DFT results

According to the mean of r2SCAN and BEEF-vdW, O* on Rh_ML/Ir(111) after O2 exposure (1000 L, T = 250 K) has an Ead of the most recently adsorbed O atoms of -1.51 eV and a mean adsorption energy of oxygen of -1.73 eV.